the product complex of the gas-phase reaction CH3C(O)OH + Si(O)(OSiH3)3 → CH2C(O)OH + Si(OH)(OSiH3)3, doublet; second reactant: a molecular model of a non-bridging oxygen, which is an Si-O radical; surface modeled: silica; PBE0-D3(BJ)//ωB97X-D3(BJ) (remark: not checked against measurements); H − H(separated reactants) at 298 K: -143.1 kJ mol⁻¹
O in place of one Si atom 3.4 Å below the Si/Ti-terminated TiSi(210) surface, axes b < c < a, O relaxes off the site; rev-vdW-DF2; vertical position of O above the clean surface's outermost atoms: -3.18 Å; O displacement from the ideal lattice site: 0.83 Å; shortest O–Ti distance: 1.91 Å; q<sub>Bader</sub>(O): -1.30 e; maximum atomic displacement d<sub>max</sub> in the host: 0.38 Å
wet-etch step in which aqueous H<sub>2</sub>O<sub>2</sub> breaks the Si-O bond of the SiO<sub>2</sub> cluster model Si(OSiH<sub>3</sub>)<sub>2</sub>F-OSiH<sub>3</sub> while keeping its own O-O bond, associative pathway, 3 additional explicit waters, etchant concentration 1 mol/L; ωB97M-V/SMD//B3LYP-D4 (remark: this method missed its lab check; in ωB97M-V/SMD it lies below a neighboring minimum, so is no barrier from that side); ΔG‡(TS1) vs. separated reactants (Si–O formation + H transfer, 25 °C): 54.7 kJ mol⁻¹
gas-phase dissociation MoCl5(NCO)⁺ (rearranged) → MoCl5 + NCO⁺; ωB97M-V//ωB97X-D3(BJ) (remark: not checked against measurements; far from the other functionals); dissociation energy D_0: 4.19 eV
gas-phase reaction HfI4 + Si(NH2)4 → Hf(NH2)I3 + SiI(NH2)3, second reactant: a molecular model of an amino group; surface modeled: silicon nitride; transition-state theory with Eckart tunneling on PBE0-D3(BJ)//ωB97X-D3(BJ) (remark: not checked against measurements; the pair has a much lower bound form, so the molecule may stay on the site instead; another of the model's groups binds in the highest saddle, which may lie too low; overstated, as the saddle lies below the reactants; the pair may be trapped as a complex); log10 k at 100 °C (high-pressure limit, k in cm³ molecule⁻¹ s⁻¹): -11.1; log10 k at 200 °C (high-pressure limit, k in cm³ molecule⁻¹ s⁻¹): -10.2; log10 k at 300 °C (high-pressure limit, k in cm³ molecule⁻¹ s⁻¹): -10.8; log10 k at 400 °C (high-pressure limit, k in cm³ molecule⁻¹ s⁻¹): -11.5
O_i near the a-Al<sub>2</sub>O<sub>3</sub>/bixbyite In<sub>2</sub>O<sub>3</sub>(001) interface, a-Al<sub>2</sub>O<sub>3</sub> side, 1.9 Å from interface 2, nearest neighbors 2 Al and 1 In (q = +2), 4 Al (q = -2); HISS (remark: one site in one model; the defect moves or rebonds away from this site; its depth differs with its charge; a lower state of another sort isn't counted; the same calculation in HSE06 missed its lab check); effective Hubbard correlation energy U of the defect at charge +1: 0.72 eV
amorphous Al2O3 with 7.2 OH per nm², Cl atom (bonded to In; Cl-In 2.36 Å) of intact adsorbed InCl3, coverage 0.90 per nm²; HSE06 ΔSCF on r2SCAN+rVV10 geometries (remark: its lab check passed, but had no case like this; one small patch, and a learned potential made the glass; the surface is metastable, as it has a lower form; a bond of the surface opens); Cl 2p3/2 core-level binding energy (CLBE, from the surface's pre-adsorption vacuum level, aligned to one measured peak): 202.97 eV
gas-phase electron-impact dissociative ionization MgBr + e⁻ → Br⁺ + Mg + 2e⁻; B2GP-PLYP-D3(BJ)//ωB97X-D3(BJ) (remark: not checked against measurements); thermochemical threshold E<sub>th</sub>(0 K): 14.34 eV
conversion of aqueous [Zn(H<sub>2</sub>O)<sub>6</sub>]²⁺ to [Zn(CN)(H<sub>2</sub>O)<sub>5</sub>]⁺ by uptake of CN⁻ and loss of H<sub>2</sub>O, ligand, in any protonation state: cyanide; ωB97M-V/SMD//B3LYP-D4 with 12 explicit outer waters (remark: this method missed its lab check; the method's mean absolute error on like measurements is 1.8 log units); log stability constant (log₁₀ K) at 25 °C: 6.9; standard molar Gibbs energy of reaction at 25 °C: -39.1 kJ mol⁻¹
Ge(001)-(2×1) with all other surface sites capped by H, reaction SiH2CH3* → SiH* + CH4(g) (elimination from an adsorbed fragment; the group's CH3 leaves with one of its own H atoms) at the two atoms of one dimer (Ge-SiH2CH3 and Ge-H), periodic surface cell, 2.56 nm²; r2SCAN+rVV10 (remark: not checked against measurements); net reaction energy to the desorbed, separated products: 1.77 eV; ΔE<sub>r</sub> to the adsorbed product state, prior to desorption: 1.61 eV; ΔE<sub>des</sub> of the gaseous product: 0.16 eV
HCl/a-Si<sub>3</sub>N<sub>4</sub> (4.3 NH<sub>2</sub> nm⁻², 4.3 NH nm⁻²), undissociated, 0.86 molecules/nm²; ωB97M-V//r2SCAN+rVV10 (remark: not checked against measurements; one small patch, and a learned potential made the glass; the surface is metastable, as it has a lower form; at best metastable, as a reacted form is lower in r2SCAN+rVV10); electronic adsorption energy ΔE<sub>ads</sub>, exothermic negative: -0.25 eV
Al3Li (Pm-3m), interstitial O; RPBE (remark: not checked against measurements); formation energy above that of the most favorable O site, at the Al-rich extreme where the formation energy of a native defect falls to zero: 0.00 eV; formation energy above that of the most favorable O site, at the Li-rich extreme where the formation energy of a native defect falls to zero: 0.00 eV; relative formation energy of O (most stable site = 0) at chemical potentials midway between the two limits: 0.00 eV
first transition state in the aqueous cleavage of the Si-O bond of Si(OSi(OH)3)2(OH)-OSi(OH)3 (a cluster model of SiO2) by HF with H3O⁺, 3 further explicit waters, etchant at 1 mol/L, its parts already together, associative path; at this point: Si-F forms and H transfer; B3LYP-D4/C-PCM; interatomic distance r(Si-O) for the bond to the departing group: 1.634 Å; magnitude of the imaginary wavenumber: 183 cm^-1; r(Si–F, forming): 2.115 Å; attack angle relative to the bond to the leaving group: 83 °
rock salt AlN with Zn on 8.33% of the cation sites and Ta on 4.17% of the cation sites, stress-free, one quasi-random Al42Zn4Ta2N48 cell; HSE06 on r2SCAN+rVV10 geometries (remark: this method missed its lab check); calculated band gap (counting any defect levels): 2.7 eV
amorphous multicomponent oxide with In, Ga and Zn cations in a mole ratio of 3:1:2, Ga atom (bonded to 4 O; 3.84 Å from the defect) at interstitial H (charge +1; as a hydroxyl; nearest metals Zn at 2.5 Å, In at 2.5 Å, Zn at 2.7 Å, In at 2.8 Å and Ga at 3.5 Å); DFT-r2SCAN (remark: not checked against measurements; a learned potential made the glass; includes a lasting rearrangement of the glass; without the cell's charged background, about 0.2 eV higher per unit of positive charge; with the core hole its sign may differ); initial-state Ga 1s binding energy relative to the average for gallium in the defect-free film: 0.23 eV; initial-state contribution to the Ga 1s binding energy shift, referenced to the same atom with no defect present: 0.18 eV
Ga<sub>2</sub>O<sub>3</sub> (amorphous), O atom (bonded to 3 Ga; 2.75 Å from the defect) at an O vacancy holding two H (charge 0; as two H on metals; the missing O was bonded to 3 Ga; nearest metals Ga at 1.8 Å, Ga at 1.8 Å, Ga at 2.5 Å, Ga at 3.1 Å and Ga at 3.5 Å); HSE06 on r2SCAN geometries (remark: such values missed their lab check; a learned potential made the glass); ¹⁷O quadrupolar coupling constant C_Q: 6.59 MHz
SiOCH model surface of methylated a-SiO<sub>2</sub> (2.8 Si-CH<sub>3</sub>/nm², 1.4 OH/nm²), reaction O-H* + MoOF4 → O-MoF4(OH)*, 1.45 nm² surface unit cell, gas-phase pressure of 10 Pa; transition-state theory on ωB97M-V//r2SCAN+rVV10 (remark: r2SCAN+rVV10 missed its lab check on sticking probabilities; a higher saddle may lie on the way; an unconfirmed saddle; one patch of a glass that a learned potential made; the slab may have a lower form; with estimated vibrations); log10 of the first-order rate constant for reaction of the adsorbed species, in s⁻¹, at 250 °C: -3.8
uncovered (110) face of molybdenum, Cl atom (in ClTi; bonded to Ti, and to Mo of the surface) of the adsorbed product of the step TiCl2* → TiCl* + Cl* (earlier: TiCl4 dissociates at its bond to Cl, then the fragment gives Cl to the face), adsorbate coverage of 0.89 per nm²; PBEsol ΔSCF on r2SCAN+rVV10 geometries (remark: its lab check passed, but had no case like this; the product may have lower forms); Cl 2p3/2 core-level binding energy relative to E<sub>F</sub> (calibrated against one experimental peak): 198.94 eV
180° (100) wall between ferroelectric domains of Pca21 orthorhombic HfO<sub>2</sub>, with the tetragonal pattern reversed and the polar layers in register, strained across the polar axis by +3% along a and 0% along b; HSE06 on r2SCAN+rVV10 geometries (remark: not checked against measurements); calculated band gap (of a single domain, on the supercell's k-mesh): 6.1 eV; calculated band gap (with the walls, on the supercell's k-mesh): 5.7 eV; valence band maximum relative to that of a single domain: 0.28 eV; CBM relative to the single-domain CBM: -0.12 eV
gadolinium-doped ZrO<sub>2</sub>, antipolar orthorhombic phase (Pbca), 6.25% of cation sites doped, 1.56% of oxygen sites vacant as compensation, lattice-matched to the polar phase's (111) plane under +1% biaxial strain, own minimum-energy orientation, cation disorder from a single Zr<sub>30</sub>Gd<sub>2</sub>O<sub>63</sub> SQS; HSE06 on r2SCAN+rVV10 geometries (remark: not checked against measurements); film energy relative to the polar orthorhombic phase (Pca2_1) film: 0.3 meV per formula unit
SiHCl<sub>3</sub> + AlH<sub>3</sub> → SiH<sub>2</sub>Cl<sub>2</sub> + AlH<sub>2</sub>Cl (gas-phase ligand exchange); transition-state theory with Eckart tunneling on ωB97M-V//ωB97X-D3(BJ) (remark: not checked against measurements; overstated, as the saddle lies below the reactants); log10 of the ratio of reaction rate to collision rate at 100 °C in the high-pressure limit: -5.1; log10 of the ratio of reaction rate to collision rate at 200 °C in the high-pressure limit: -5.0; log10 of the ratio of reaction rate to collision rate at 300 °C in the high-pressure limit: -4.8; log10 of the ratio of reaction rate to collision rate at 400 °C in the high-pressure limit: -4.7
wurtzite-type GaN with lithium substituted on 8.33% and niobium on 8.33% of the cation sites, σ = 0, Ga<sub>40</sub>Li<sub>4</sub>Nb<sub>4</sub>N<sub>48</sub> SQS (one configuration), homogeneous P reversal, wurtzite → h-BN-like → inverted wurtzite; r2SCAN+rVV10; mean displacement of the anion sublattice relative to the cation sublattice: 1.189 Å; path-averaged Z* per anion: -3.00 e
peroxo species hosting self-trapped holes (charge state +2) in reduced-density a-InGaZnO<sub>4</sub> (4.75 g/cm³), on atoms up to a few Å from a valence-band-edge O atom initially bound to Zn at 1.91 and 1.98 Å and to In at 2.06 Å; HISS (remark: a learned potential made the glass; not checked against measurements, and a related check on crystals missed; one site in one model); E<sub>c</sub> − ε(2+/0): 2.38 eV; ε(2+/0) − E<sub>v</sub>: 1.23 eV
transfer of an hfac ligand from adsorbed Zn(C<sub>2</sub>H<sub>5</sub>)(hfac) to the Ir(111) surface to leave adsorbed Zn(C<sub>2</sub>H<sub>5</sub>), hfac: hexafluoroacetylacetonate; harmonic transition-state theory on RPBE//rev-vdW-DF2; log10 k<sub>b</sub> (s⁻¹ per site, unit coverages) at 300 °C: 10.3; log10 of the reactive uptake coefficient per gas-surface collision at T = 300 °C: -10.2
isolated neutral Li–Tc atom pair, lowest state found, E(AB) − E(A) − E(B); scalar-relativistic CCSD(T) (remark: not checked against measurements); interaction energy at a separation of 0.35 Å: 798.6 eV; interaction energy at a separation of 0.4 Å: 565.3 eV; interaction energy at a separation of 0.45 Å: 407.1 eV; interaction energy at a separation of 0.5 Å: 298.9 eV; interaction energy at a separation of 0.6 Å: 170.3 eV; interaction energy at a separation of 0.7 Å: 102.8 eV
the reaction Ti(N(CH3)2)3* → Ti(N(CH3)2)2* + N(CH3)2* on N/Ti-terminated TiN(100); rev-vdW-DF2 (remark: this method missed its lab check); forward barrier E<sub>a</sub>,fwd, referenced to the adsorbed reactant: 1.60 eV
gaseous Zr(nBu)(NMe2)3; PBE0-D3(BJ); dipole moment of the molecule, μ: 1.47 D; orbital energy of the HOMO: -5.87 eV; calculated HOMO–LUMO gap: 5.56 eV; zero point energy: 956.1 kJ mol⁻¹; standard absolute molar entropy, 298 K: 648 J/(mol K); harmonic IR peak position of the most intense band: 2967 cm^-1
hexagonal Ru (P6<sub>3</sub>/mmc), pure shear stress on the (10-10) plane in the [-12-10] direction; RPBE; true stress in shear at 1.4% strain: 2.55 GPa; true stress in shear at 3.5% strain: 6.34 GPa; true stress in shear at 7% strain: 12.2 GPa; true stress in shear at 10.5% strain: 17.0 GPa
gaseous CoI2⁺, quintet, cation of: cobalt diiodide; ωB97X-D3(BJ) (remark: a ground state's spin is unsure); Co–I interatomic distance (central atom to ligand): 2.404 Å; angle subtended at Co by two I atoms: 180 °
an isolated pair of neutral O and Hf atoms, lowest electronic state found, relative to the separate atoms; scalar-relativistic r2SCAN (remark: not checked against measurements; lacks spin-orbit coupling, which matters here); interaction energy at a separation of 0.8 Å: 141.1 eV; interaction energy at a separation of 0.9 Å: 78.76 eV; interaction energy at a separation of 1 Å: 43.32 eV; interaction energy at a separation of 1.1 Å: 22.20 eV; interaction energy at a separation of 1.2 Å: 9.138 eV; interaction energy at a separation of 1.3 Å: 1.028 eV
gas-phase reaction NbF4 → NbF3 + F; rev-vdW-DF2//PBE0-D3(BJ) (remark: not checked against measurements; a ground state's spin is unsure); heat of reaction, ΔH, at 298 K: 593.2 kJ mol⁻¹
gas-phase dissociative electron attachment e⁻ + SiH2(OEt)2 → SiH(OEt)2 + H⁻; r2SCAN-D4//ωB97X-D3(BJ) (remark: not checked against measurements); thermochemical threshold E<sub>th</sub>(0 K): 3.14 eV